DFT-PBE predicts that ordered GeS0.5Te0.5 (Pm) has a cell volume per atom of 26.2 Å³ per atom.